Simulation summary

Cd1 Cu1 Zn2 (P4/mmm, #123), constrained to the AgCuZn2 lattice
functional: AM05
DOS within ~0.2 eV of EF: 0.167 states/eV per atom

Ca1 Cu1 Ge1 (P4/nmm, #129)
functional: SCAN
DOS within ~0.2 eV of EF: 0.480 states/eV per atom